Calculated properties

We ran HSE06-D3(BJ)//r2SCAN+rVV10 on the reaction O-[C3H9Si]* + Ta(NtBu)(NMe2)3 → O-Ta(NtBu)(NMe2)2* + [C3H9Si]NMe2 (Ta(NtBu)(NMe2)3 = (tert-butylimido)tris(dimethylamido)tantalum) at a full inhibitor layer of (dimethylamino)trimethylsilane (bound by SiMe3(NMe2) + H* → SiC3H9* + C2H7N; 2.8 per nm²) on amorphous SiO2 with 4.1 OH/nm² (cell footprint 1.45 nm²) (remark: not checked against measurements; one patch of a glass that a learned potential made; the slab has a lower form) and found that its adsorbed-product state energy with respect to the isolated reactants is 0.63 eV and its overall reaction energy, separated reactants to separated products is -0.14 eV.
We ran transition-state theory on r2SCAN+rVV10 on the reaction O-H* + Y(MeCp)3 → O-Y(MeCp)2* + MeCpH (Y(MeCp)3 = tris(methylcyclopentadienyl)yttrium) at a full inhibitor layer of butanethiol (bound by BuSH + OH* → C4H9S* + H2O; 3.3 per nm²) on amorphous HfO2 with 6.7 OH per nm² (1.19 nm² cell, gas at 10 Pa) (remark: not checked against measurements; a spectator ligand has slipped on or left its metal; a surface atom is drawn up, over an unknown barrier; an unconfirmed saddle; crowded by its periodic images; one patch of a glass that a learned potential made; with estimated vibrations) and found that its log10 of the forward prefactor in s⁻¹ at 250 °C, with the adsorbed state as the initial state is 11.1 and its log10 of the first-order rate constant for reaction of the adsorbed species, in s⁻¹, at 250 °C is -8.8.
When tricarbonyl(cycloheptatriene)molybdenum adsorbed on a full inhibitor layer of pyridine (bound by pyridine → C5H4N* + ½ H2; 4.7 per nm²) on clean (110) facet of W (cell footprint 1.48 nm²) is calculated with transition-state theory on r2SCAN+rVV10 (remark: not checked against measurements; with estimated vibrations), the Arrhenius activation energy for molecular desorption (250 °C) is 0.51 eV, the log10 A (s⁻¹), molecular desorption, 250 °C is 17.9, the base-10 logarithm of the rate constant for desorption of the intact molecule in s⁻¹ at 150 °C is 11.8 and the base-10 logarithm of the rate constant for desorption of the intact molecule in s⁻¹ at 250 °C is 13.0.
When the reaction [C2H5S]* + Ru(tmm)(CO)3 → [C2H5S]Ru(tmm)(CO)2* + CO (Ru(tmm)(CO)3 = tricarbonyl(trimethylenemethane)ruthenium) at a full inhibitor layer of diethyl sulfide (bound by Et2S → C2H5S* + C2H5*; 2.2 per nm²) on bare TiN(100) (1.78 nm² cell) is calculated with r2SCAN+rVV10 (remark: an unconfirmed saddle), the reacting Ru···S separation at the transition state is 3.04 Å and the reacting Ru···C separation at the transition state is 2.46 Å.
When the reaction C6H18NSi2* → CH2* + C5H16NSi2* at a full inhibitor layer of hexamethyldisilazane (bound by SiMe3(NHSiMe3) → Si2C6H18N* + ½ H2; 1.9 per nm²) on clean (0001) facet of Ru (cell footprint 1.57 nm²) is calculated with transition-state theory on r2SCAN+rVV10 (remark: this method missed its lab check on layers' densities and losses; the products may lie far above their lowest places; with estimated vibrations), the lg(k_rev/s⁻¹), T = 250 °C is 7.4.